Simulation summary

According to HSE06, a manganese interstitial ($\mathrm{Mn_{i}}$) in Si (elemental silicon) (charge 0, spin 3/2, about C3v symmetry, nucleus: Si with 4 Si at 2.36 to 2.42 Å and 1 Mn at 2.70 Å, 2.7 Å from the atom with the most spin, mean of 3 alike) (remark: the isotropic part lacks core polarization) has an isotropic ²⁹Si hyperfine coupling a of -4.47 MHz and an axial ²⁹Si hyperfine coupling b (A∥ = a + 2b) of -1.53 MHz.